Calculated properties

rhombohedral Al3Ga2P3As2 (#160), biaxially strained by -1% in the (0001) plane by HSEsol -> computed smallest valence-to-conduction band gap at the same k-point 2.271 eV
trigonal Hg2Zn2SSe3 (#156) by HSE06 -> computed smallest valence-to-conduction band gap at the same k-point 0.790 eV, hole effective mass (harmonic mean over directions) 0.251 m_e
rhombohedral double perovskite TaBiBa2O6, P = 15 GPa by PBEsol (remark: without LO-TO splitting) -> highest optical phonon frequency at Γ 839 1/cm
monoclinic BiSbSTeSe (#8) by rVV10 -> incompressibility 33 GPa
BeZnTe2 (Pmn21), +1.2% uniaxial strain along [001] by PBEsol (remark: without LO-TO splitting) -> highest optical phonon frequency at Γ 486 1/cm
Pt4GaAl3 (P4/mmm) by MS1 -> E_f -0.92 eV per atom
rhombohedral HgPb4S3Se2 (#160) by MACE-MPA-0 (machine-learned potential) -> volume per atom 27.2 Å^3/atom
orthorhombic ZnMg2O3 (#71) by r2SCAN -> a-axis lattice constant 2.989 Å, cell parameter along the b axis 4.221 Å, lattice parameter c 8.958 Å, calculated density 4.760 g/cm³, mean nearest-neighbor separation 2.096 Å, minimum distance from O to its nearest neighbors 2.089 Å
rhombohedral TlLuK2I6 (#146) by PET-OMAD-S (machine-learned potential) -> lowest Γ-point phonon frequency excluding acoustic modes (imaginary reported as negative) 27.81 1/cm
rhombohedral AuCa2N (#160) by evGW0@r2SCAN -> computed smallest valence-to-conduction band gap at the same k-point 0.981 eV
tetragonal NiPt2Zr (#123) by optPBE-vdW -> Debye temperature from elastic constants 330.1 K
orthorhombic AgCNS (#58) by HSE06 -> computed smallest valence-to-conduction band gap at the same k-point 3.474 eV
trigonal Si2CGe (#156), biaxially strained by +1.6% in the (0001) plane by r2SCAN+SOC -> volume per atom 15.6 Å^3/atom
monoclinic InTl2Sc3Te6 (#12) by r2SCAN -> volume per atom 31.5 Å^3/atom
trigonal GaZn2Y3 (#164) by PBEsol -> volume per atom 21.9 Å^3/atom
trigonal SnScIO6 (#149) by PBEsol -> shear modulus (VRH average) 32.80 GPa, Young's modulus E in the Hill approximation 87.69 GPa, c11 180.0 GPa, c12 113.5 GPa, c13 52.25 GPa
tetragonal CuW5 (#123) by r2SCAN+SOC -> density of states N(E) averaged over approximately E_F ± 0.2 eV 0.530 states/eV per atom
trigonal Zn2Cu2SrBa (#164) by WC -> volume per atom 23.8 Å^3/atom
Ti2AlN (R-3m) by BEEF-vdW -> product of resistivity and electron mean free path in the ab plane 15.94 10⁻¹⁶ Ω m², c-axis resistivity scaling figure of merit (ρ_0λ) 15.46 10⁻¹⁶ Ω m²
tetragonal Cu4W (#139) by r2SCAN -> density of states N(E) averaged over approximately E_F ± 0.2 eV 0.393 states/eV per atom, orientationally averaged unscreened plasma frequency 6.364 eV, intraband plasma frequency ω_p (E ∥ ab) 7.151 eV, Drude plasma energy ħω_p along the c axis 4.386 eV, bulk resistivity × MFP, directional mean 9.736 10⁻¹⁶ Ω m², product of resistivity and electron mean free path in the ab plane 7.883 10⁻¹⁶ Ω m²
orthorhombic ZnLa3Mg2 (#65) by PET-OMat-S (machine-learned potential) -> incompressibility 36 GPa
monoclinic Ni3Ir2Co4 (#12) by PBEsol+DMFT -> largest local d moment surviving at long times in the paramagnet 0.602 Bohr magnetons, max. instantaneous d moment 1.599 Bohr magnetons, quasiparticle mass enhancement factor m*/m_b 1.853
Ti4IrZn (P4/mmm) by HSE06 (remark: without LO-TO splitting) -> highest optical phonon frequency at Γ 363 1/cm
tetragonal PdCo2Fe (#99) by r2SCAN (remark: doubtful: it relaxed to a cell whose proportions differ from the given one's by over 8%) -> longitudinal sound speed in the polycrystalline material 5.466 km/s, polycrystalline transverse sound velocity 2.684 km/s, Debye temperature from elastic constants 388.4 K
trigonal Ag2LaSrSi2 (#164) by HSE06 -> density of states N(E) averaged over approximately E_F ± 0.2 eV 0.342 states/eV per atom
monoclinic Pb2CuAs3 (#9), biaxially strained by -1.5% in the (010) plane by HISS+SOC -> density of states N(E) averaged over approximately E_F ± 0.4 eV 0.091 states/eV per atom
orthorhombic Bi2Li9Sb (#71) by PBEsol (remark: doubtful) -> hole effective mass (harmonic mean over directions) 0.232 m_e
tetragonal Ag8Mn (#139) by HSE06 (remark: not the ground state) -> volume per atom 17.7 Å^3/atom
KLi2Sb (R3m) by PET-OMat-S+D3(BJ) (machine-learned potential) (remark: without LO-TO splitting) -> highest optical phonon frequency at Γ 410 1/cm
SnSiGe2S4Se4 (C2/m) by LDA -> volume per atom 21.0 Å^3/atom
anti-Ruddlesden–Popper Bi2Ca4O by r2SCAN+D3(BJ)-ATM (remark: without LO-TO splitting) -> highest optical phonon frequency at Γ 328 1/cm
CaSb2SnO6 (R3), +2.25% shear strain between [1-100] and [0001] by r2SCANh -> computed smallest valence-to-conduction band gap at the same k-point 4.296 eV